First-principles data

Formula	Space group	Method	Result
monoclinic C12H18Br4	Cc	r2SCAN+rVV10	2p orbital population per C atom (occupied states) 3.2; 1s orbital population per H atom (occupied states) 0.7; hydrogen 1s band centre (filled states only, valence band top at zero) -4.87 eV; 4p orbital population per Br atom (occupied states) 5.2; bromine 4p band centre (filled states only, valence band top at zero) -1.50 eV
orthorhombic V2MoMnB4	Pmm2	r2SCAN	3d orbital population per V atom (occupied states) 3.9; occupied V 3d band centre relative to EF -2.65 eV; 4d orbital population per Mo atom (occupied states) 5.2; occupied Mo 4d band centre relative to EF -3.66 eV; 3d orbital population per Mn atom (occupied states) 5.7; occupied Mn 3d band centre relative to EF -2.76 eV
tetragonal La2Rh5Ga2Sn	P4/mbm	r2SCAN	5d orbital population per La atom (occupied states) 2.1; occupied La 5d band centre relative to EF -3.05 eV; 4f orbital population per La atom (occupied states) 0.2; occupied La 4f band centre relative to EF -2.11 eV; 4d orbital population per Rh atom (occupied states) 8.4; occupied Rh 4d band centre relative to EF -2.39 eV
rhombohedral Y4Ru2Pt	R-3m	r2SCAN	4d orbital population per Y atom (occupied states) 2.0; occupied Y 4d band centre relative to EF -1.84 eV; 4d orbital population per Ru atom (occupied states) 7.6; occupied Ru 4d band centre relative to EF -1.44 eV; 5d orbital population per Pt atom (occupied states) 9.0; occupied Pt 5d band centre relative to EF -3.51 eV
CaSc2Pd4Ge4	Immm	r2SCAN	3d orbital population per Sc atom (occupied states) 1.8; occupied Sc 3d band centre relative to EF -2.18 eV; 4d orbital population per Pd atom (occupied states) 9.3; occupied Pd 4d band centre relative to EF -3.65 eV; 4s orbital population per Ge atom (occupied states) 1.4; occupied Ge 4s band centre relative to EF -9.04 eV
rhombohedral Sc8Si3AsTe4	R-3m	r2SCAN	4p orbital population per As atom (occupied states) 4.1; occupied As 4p band centre relative to EF -3.08 eV; 5s orbital population per Te atom (occupied states) 1.7; occupied Te 5s band centre relative to EF -12.09 eV; 5p orbital population per Te atom (occupied states) 4.7; occupied Te 5p band centre relative to EF -3.70 eV
tetragonal HfRu2IrB	P4/mmm	r2SCAN	2p orbital population per B atom (occupied states) 2.5; occupied B 2p band centre relative to EF -5.14 eV
TiCuGe	P-62m	r2SCAN	4p orbital population per Ge atom (occupied states) 3.5; occupied Ge 4p band centre relative to EF -3.76 eV
monoclinic MnGa2Br2Cl6	C2/m	r2SCAN+U+rVV10	3d orbital population per Mn atom (occupied states) 5.2; manganese 3d band centre (filled states only, valence band top at zero) -2.76 eV; 4s orbital population per Ga atom (occupied states) 0.9; gallium 4s band centre (filled states only, valence band top at zero) -7.87 eV; 4p orbital population per Ga atom (occupied states) 1.5; 4p orbital population per Br atom (occupied states) 5.3
cubic BaPdAl	P2_13	r2SCAN	5p orbital population per Ba atom (occupied states) 6.0; occupied Ba 5p band centre relative to EF -13.89 eV; 4d orbital population per Pd atom (occupied states) 9.5; occupied Pd 4d band centre relative to EF -3.26 eV; 3p orbital population per Al atom (occupied states) 2.4; occupied Al 3p band centre relative to EF -1.84 eV
orthorhombic SrAl3CmO7	Cmm2	r2SCAN	3p orbital population per Al atom (occupied states) 0.7; aluminum 3p band centre (filled states only, valence band top at zero) -3.48 eV; number of electrons in occupied 6d states per curium atom 1.1; occupied Cm 6d band center relative to the VBM -2.78 eV; number of electrons in occupied 5f states per curium atom 7.1; occupied Cm 5f band center relative to the VBM -0.66 eV
tetragonal Hf2WSi2	P4/mbm	r2SCAN	5d orbital population per Hf atom (occupied states) 3.2; occupied Hf 5d band centre relative to EF -2.95 eV; 5d orbital population per W atom (occupied states) 5.1; occupied W 5d band centre relative to EF -2.30 eV; 3p orbital population per Si atom (occupied states) 2.9; occupied Si 3p band centre relative to EF -4.01 eV
triclinic Rb2CaPu3O12	P-1	r2SCAN+U	2p orbital population per O atom (occupied states) 4.5; oxygen 2p band centre (filled states only, valence band top at zero) -2.49 eV
tetragonal Pd4Au4In	I4/mmm	r2SCAN	4d orbital population per Pd atom (occupied states) 9.4; occupied Pd 4d band centre relative to EF -2.36 eV; 5d orbital population per Au atom (occupied states) 9.7; occupied Au 5d band centre relative to EF -4.28 eV; 5s orbital population per In atom (occupied states) 1.1; occupied In 5s band centre relative to EF -6.54 eV
tetragonal La2YScO	P4/mmm	r2SCAN+rVV10	3d orbital population per Sc atom (occupied states) 1.5; occupied Sc 3d band centre relative to EF -0.62 eV; 2p orbital population per O atom (occupied states) 4.8; occupied O 2p band centre relative to EF -5.11 eV
orthorhombic LiLa4CuO8	Cmmm	r2SCAN	5d orbital population per La atom (occupied states) 1.2; lanthanum 5d band centre (filled states only, valence band top at zero) -2.58 eV; 4f orbital population per La atom (occupied states) 0.2; lanthanum 4f band centre (filled states only, valence band top at zero) -1.73 eV; 3d orbital population per Cu atom (occupied states) 9.0; copper 3d band centre (filled states only, valence band top at zero) -3.31 eV